DFT results

Co3PtAl4 (R3) by DFT-PBEsol → DOS within ~0.4 eV of EF 0.782 states/eV per atom, spin polarization near the Fermi level -8.81 %, Voigt–Reuss–Hill shear modulus 79.69 GPa, E_Hill 207.7 GPa, max. Γ phonon freq. (computed cell) 405.1 cm-1, maximum local spin moment 0.256 μ_B
NiAs-type PtSn, +1.6% biaxial (11-20) strain at constant perpendicular cell length by WC (remark: without LO-TO splitting) → top zone-centre optical mode 163 cm-1